c-BN, complex of a C dopant on a N site and a Mg dopant on a B site, charge -1, spin 1/2, about C3v symmetry, nucleus: B with 1 C at 1.54 Å and 3 N at 1.57 to 1.58 Å, 1.54 Å from the atom with the most spin, mean of 3 alike / r2SCAN on HSE06 geometries / C$_{Q}$(¹¹B) -1.46 MHz / Voronoi spin population of the atom -0.003 electrons